Calculated properties

AM05 run on Zn2SnSe4 (space group P-42m) finished: average volume per atom = 25.0 Å³/atom